Computed values

formula & symmetry & case & functional & calculated band gap [eV] \\
\hline
Mg2SnS3O & No. 8 & under +3.6% shear between [001] and [010] & MS1 & 0.9 \\
Zr2NbIn & No. 123 & - & r²SCAN & 0.0 \\